Simulation summary

formula, symmetry, case, functional, remark, result
PbZrO2Se, P4/mmm, at 12 GPa, GGA-PBE, -, hole mass (harmonic mean over directions) 0.166 m_e
GeSi4C5, I-4, -, GFN1-xTB (tight binding), -, hole mass (harmonic mean over directions) 0.702 m_e; shear modulus (Hill average) 132.0 GPa; Young's modulus (Hill average) 323.5 GPa; elastic constant C11 346.6 GPa; elastic constant C12 107.0 GPa
cubic calcium titanate, -, -, PBEsol+U, doubtful, hole mass (harmonic mean over directions) 1.132 m_e
Cs2TaNbO6, Pmm2, -, GGA-PBE, doubtful, hole mass (harmonic mean over directions) 1.669 m_e
ordered Sc0.5Ga0.5N, P3m1, biaxially strained by +3% in the (11-20) plane, WC, doubtful, hole mass (harmonic mean over directions) 0.958 m_e
Pb2ZrSnO6, Amm2, biaxially strained by -3% in the (100) plane, GGA-PBEsol, doubtful, hole mass (harmonic mean over directions) 1.597 m_e
CdZnTe2, P-4m2, -1.6% uniaxial strain along [001], PBEsol+D3(BJ), -, "hole mass (harmonic mean over directions) 0.195 m_e; energy relative to the unstrained cell 0.650 meV/atom; uniaxial stress, positive in tension -0.458 GPa"
Cd2MnTe3, Cm, under uniaxial strain of +3% in the [010] direction, LDA, doubtful, hole mass (harmonic mean over directions) 0.827 m_e
Cd6S5Se, P3m1, biaxially strained by +1.6% in the (10-10) plane, GLLB-SC, -, hole mass (harmonic mean over directions) 0.475 m_e
Ge2SiN4, Cc, -, GGA-PBEsol, doubtful, hole mass (harmonic mean over directions) 1.294 m_e
barium indium niobate (Ba2InNbO6), P4/mmm, -, GGA-PBE, doubtful: the gap is so narrow that the bands may be inverted, hole mass (harmonic mean over directions) 0.637 m_e
Mg4Zn3O7, R-3m, biaxially strained by -1.2% in the (0001) plane, r²SCAN, -, "hole mass (harmonic mean over directions) 1.275 m_e; energy relative to the unstrained cell 3.357 meV/atom; mean in-plane stress, positive in tension -4.817 GPa"